Calculated properties

ωB97X-D3(BJ) gives the gas-phase oxidative addition of CH3CH2I to Ru(CO)3 to form Ru(C2H5)I(CO)3 a Hirshfeld charge on Ru in the product of 0.27 e.

PBEsol on r2SCAN+rVV10 geometries gives a perovskite cell of 8 CaTiO3 units with 5 of its titanium atoms replaced by hafnium (one quasi-random cell, stress-free, space group P1, pseudocubic axes a ≤ b ≤ c) (remark: not checked against measurements) an average a-axis dynamical effective charge of calcium of 2.45 e, a mean calcium dynamical effective charge along the b axis of 2.39 e, a site-averaged BEC of Ca along c of 2.45 e, an average a-axis dynamical effective charge of titanium of 5.85 e, a mean titanium dynamical effective charge along the b axis of 5.94 e and a site-averaged BEC of Ti along c of 5.81 e.

HSE06 on r2SCAN geometries predicts that an In atom (bonded to 6 O; 3.68 Å from the defect) at an O vacancy (charge +2; the missing O was bonded to 3 In and 1 Ga; nearest metals In at 1.7 Å, Ga at 2.5 Å, In at 2.5 Å, In at 2.6 Å and Zn at 3.0 Å) in amorphous InGaZnO4 with a low mass density of 5.53 g cm⁻³ (remark: such values missed their lab check, which had only other elements; a learned potential made the glass; includes a lasting rearrangement of the glass) has a ¹¹⁵In C_Q of 290 MHz.

r2SCAN+rVV10 gives the band of the Si-O stretch of OH bonded to Si (mixed with the motion of the slab's own bonds; the higher in wavenumber of 2 such; one mode per cell) at the reacting site before the step O-H* + Si(nPr)Cl3 → O-Si(nPr)Cl2* + HCl on amorphous SiO2 slab bearing 4.1 OH per square nanometer of surface (1.5 nm² cell) (remark: not checked against measurements; one small patch, and a learned potential made the glass) an IR band intensity per simulation cell (electric field along the surface normal) of 59 km/mol.

hybrid DFT (HSE06) gives Ge on Se's site in free-standing monolayer 2H-MoSe2 (remark: such sites, shapes and spins missed their lab check) a net magnetic moment from spin at q = -1 of 1 Bohr magnetons, a nearest-neighbour Ge–Mo distance in charge state -1 of 2.52 Å, a Bader partial charge on the Ge atom, cell charge -1 of 0.01 e, a net magnetic moment from spin at q = -2 of 0.0 Bohr magnetons, a nearest-neighbour Ge–Mo distance in charge state -2 of 2.64 Å and a Bader partial charge on the Ge atom, cell charge -2 of -0.05 e.

HSE06 + one-dimensional multiphonon theory predicts that the Ga_Ge-V_Ge complex in diamond-cubic germanium [Fd-3m] (net spin 1 μB at charge -2 and 0 μB at charge -3) (remark: less sure for a partly filled level; depends on the cell's size; other routes probably dominate; such values missed their lab check badly, and real capture can be far faster) has a direct multiphonon electron capture cross-section at room temperature, charge state -2 of 6.4e-18 cm², a direct multiphonon electron capture cross-section at 150 K, charge state -2 of 2.1e-19 cm², a direct multiphonon electron capture cross-section at 450 K, charge state -2 of 2.4e-17 cm², a nonradiative electron capture coefficient at room temperature, direct multiphonon emission, for a center initially in charge state -2 of 1.6e-10 cm³/s and an apparent activation energy for thermally activated electron capture, from σn(T) near 300 K, capture at charge -2 of 0.10 eV.

RPBE//rev-vdW-DF2 predicts that BHCl* dissociation to BCl* + H* at the (110) surface of molybdenum has a forward activation barrier from the adsorbed reactant of 0.14 eV.

LC-ωPBE-D3(BJ)/SMD//B3LYP-D4 gives the aqueous cleavage of the Ge-Ge bond of GeH(SiH3)2-GeH3 (a cluster model of SiGe) by HF (3 further explicit waters, etchant at 1 mol/L, direct path with no adduct) (remark: this method missed its lab check; the change with temperature is unreliable; ωB97M-V's barriers for Ge and SiGe are far above those from measured etch rates) a base-10 logarithm of the per-bond Eyring rate in s⁻¹ at 80 °C and an etchant concentration of 1 mol L⁻¹ of -15.3.

ωB97X-D3(BJ) predicts that an intermediate in the mechanism of Pt(CH2CHCH2)(SiH3) + SiH3CH2CHCH2 formation from Pt(CH2CHCH2)2 + Si2H6 by vapor-phase silylation (singlet, whose only reacting bonds are the old Pt-C and the new Pt-Si) has a Si-C bond distance (bond that forms during the reaction) of 3.19 Å and a Mayer bond order (MBO) of the Si–C bond created during the reaction of 0.11.

B2GP-PLYP-D3(BJ)//ωB97X-D3(BJ) predicts that gaseous Ta(NEtMe)2⁻ (triplet, anion of: bis(ethylmethylamido)tantalum) (remark: the singlet is spin-contaminated, so the true gap is probably about twice this; a ground state's spin is unsure; spin-contaminated) has a ΔE_elec(singlet − triplet) of 0.07 eV.

r2SCAN-D4//ωB97X-D3(BJ) predicts that the gas-phase dissociative electron attachment e⁻ + FeF2(CO) → FeF2⁻ + CO (remark: not checked against measurements) has a 0 K thermochemical threshold energy of -0.91 eV.

LAK with a full core hole on r2SCAN geometries gives an O atom (neighbours Zn at 1.94 Å (which has 3 O), Zn at 2.03 Å (4 O), Zn at 2.04 Å (4 O), In at 2.10 Å (5 O); 1.7 Å from the defect) at an O vacancy (charge +2; the missing O was bonded to 1 In and 3 Zn; nearest metals Zn at 2.0 Å, Zn at 2.2 Å, Zn at 2.5 Å, In at 2.6 Å and Zn at 3.4 Å) in amorphous In-Zn-O with In:Zn = 1:1 (remark: such values missed their lab check; a learned potential made the glass) a shift in the O K-edge absorption threshold with respect to the same atom without the defect of 0.24 eV and an O K-edge NEXAFS centroid shift referenced to the same atom without the defect of 0.01 eV.